Computed values

At the GGA-PBEsol level, hexagonal CaNi2(10-10) (space group P6_3/mmc) (film thickness 4.3 Å) shows a net magnetic moment μ of 0.22 μB/atom.